Simulation summary

PBEsol gives K2NbBr4I2 in No. 139 an energy of formation of -1.3 eV per atom. HSE06 predicts that Y3Sc2In2N7 in No. 139 has a calculated band gap of 1.4 eV.